Calculated properties

PtGe$_2$ (Pnnm) by r2SCAN → elastic stiffness constant C$_{44}$ 36.7 GPa, elastic stiffness constant C$_{55}$ 92.6 GPa, elastic stiffness constant C$_{66}$ 91.2 GPa
Rb$_2$PdBr$_2$Cl$_2$ (Cmmm) by r2SCAN+rVV10 → theoretical VBM–CBM gap 1.54 eV
RuPdGaAl (Pmmm) by r2SCAN → D(E$_F$) 0.27 per eV per atom
GdHoCu2O4 (P-3m1) by r2SCAN → m$_e$* 1.20 m₀
LaNi$_2$Zn$_9$ (I4$_1$/amd) by r2SCAN → imaginary part of the dielectric constant due to interband transitions at 0.5 eV 107, imaginary part of the dielectric constant due to interband transitions at 0.75 eV 56, imaginary part of the dielectric constant due to interband transitions at 1 eV 40, imaginary part of the dielectric constant due to interband transitions at 1.25 eV 36, imaginary part of the dielectric constant due to interband transitions at 1.5 eV 30, imaginary part of the dielectric constant due to interband transitions at 2 eV 24
ZrPd$_5$In$_4$ (P4/mmm) by r2SCAN → imaginary part of the dielectric constant due to interband transitions at 0.5 eV 62, imaginary part of the dielectric constant due to interband transitions at 0.75 eV 47, imaginary part of the dielectric constant due to interband transitions at 1 eV 35, imaginary part of the dielectric constant due to interband transitions at 1.25 eV 23, imaginary part of the dielectric constant due to interband transitions at 1.5 eV 19, imaginary part of the dielectric constant due to interband transitions at 2 eV 10
Na$_3$CdIn$_2$O$_6$ (C2/m) by HSE06 → theoretical VBM–CBM gap 0.54 eV
KBe$_2$CrF$_8$ (R$\bar{3}$) by r2SCAN+U shifted to the HSE06 gap → direct absorption edge (α = 1 μm⁻¹) 6.19 eV, theoretical absorption threshold measured from the band-gap energy 0.13 eV, direct absorption edge (α = 10 μm⁻¹) 7.23 eV, linear absorption coefficient (direct transitions, 589 nm) 0.00 per μm, photovoltaic efficiency limit of a 0.5 μm film from direct optical transitions 0.0 %
Hg(HF2)2 (Fddd) by r2SCAN + spin-orbit coupling → spin-splitting energy ΔE (VB) 0.00 meV, α (VB spin splitting) 0.00 eV Å, spin splitting Δ$_{CB}$ 0.00 meV, spin-splitting coefficient α$_{CB}$ 0.00 eV Å
BaIn2TiF8 (P2/m) by r2SCAN+U shifted to the HSE06 gap → n(0) 1.82, electronic dielectric constant 3.30, n at 589 nm 1.92, long-wavelength refractive-index anisotropy 0.111, birefringence at a wavelength of 589 nm 0.179, direct absorption edge (α = 1 μm⁻¹) 2.65 eV
TaVMn$_2$Fe$_2$Ge$_2$ (P$\bar{4}$m2) by r2SCAN → average interband ε₂ between 800 and 2500 nm 36
Mg$_4$Pd$_5$In (P4/mmm) by r2SCAN → ΔE$_f$ -0.69 eV atom⁻¹
CrGeTe$_3$ (Cmc2$_1$) by r2SCAN+rVV10 → magnitude of the Cr spin magnetic moment with spin-orbit coupling 3.10 μB, magnitude of the Te spin magnetic moment with spin-orbit coupling 0.10 μB
La$_2$GaAl$_3$ (Pmm2) by r2SCAN (remark: metallic, and in good metals electrons carry most of the heat) → electronic thermal conductivity κ$_e$ at 300 K estimated using the Wiedemann-Franz law 17 W/m·K, ratio of bulk modulus to shear modulus 1.28, longitudinal sound velocity v$_L$ 5.36 km/s, transverse sound velocity 3.31 km/s, mean sound velocity v$_m$ 3.65 km/s, Debye characteristic temperature 371 K, κ$_L$,min 0.77 W/m·K
MnGeF6 (Fm-3m) by r2SCAN+U → magnetic transition temperature from mean-field theory (MFT) 11 K, θ$_{CW}$ -33 K, energy span of the magnon dispersion 2.2 meV, maximum spin-wave velocity 1.3 km/s
Sr2LaIr (P3m1) by r2SCAN → lanthanum electric field gradient (V$_{zz}$) 3.87 ×10²¹ V/m², EFG asymmetry parameter η at the La site 0.00, absolute value of eQV_zz/h at the lanthanum nucleus 19.3 MHz, frequency of the uppermost La NQR line 4.14 MHz
CuP$_4$S$_3$Br (Cmce) by r2SCAN+rVV10 → valence-band separation E$_{v1}$ − E$_{v2}$ 0.00 eV
YRuIn5 (P4/mmm) by r2SCAN → wavelength of the dip in R(λ) 650 nm, reflectivity at the dip wavelength 50 %
CsCuZn2Cl6 (C2/c) by r2SCAN+rVV10 → Cs 5p electron count per atom (filled states) 6.0, centre of gravity of the occupied Cs 5p states with respect to the top of the valence band -7.72 eV, Cu 3d electron count per atom (filled states) 9.8, centre of gravity of the occupied Cu 3d states with respect to the top of the valence band -0.55 eV, Zn 3d electron count per atom (filled states) 10, centre of gravity of the occupied Zn 3d states with respect to the top of the valence band -6.96 eV
C$_{16}$H$_{10}$BrNO$_3$ (P$\bar{1}$) by r2SCAN+rVV10 → N 2p electron count per atom (filled states) 3.7, centre of gravity of the occupied N 2p states with respect to the top of the valence band -6.17 eV, Br 4p electron count per atom (filled states) 5.0, centre of gravity of the occupied Br 4p states with respect to the top of the valence band -2.67 eV
C$_{13}$H$_{24}$OS$_2$ (P2$_1$) by r2SCAN+rVV10 → G-modulus 5.9 GPa, modulus of elasticity 15.0 GPa, Poisson ratio 0.28, mass density 1.32 g/cm^3, bulk modulus (K) 11.3 GPa, A^U 0.73
BaCoIrGe2 (I-4m2) by r2SCAN → Bader volume averaged over Ba sites 25.9 Å3, Bader volume averaged over Co sites 14.1 Å3, Bader volume averaged over Ir sites 22.6 Å3, Bader volume averaged over Ge sites 20.3 Å3
K$_4$W$_2$O$_6$S$_2$·3H$_2$O (C2/c) by r2SCAN → volume 16.4 Å3/atom
Sc$_6$RhZn$_3$ (P2$_1$/m) by r2SCAN → D(E$_F$) 0.62 per eV per atom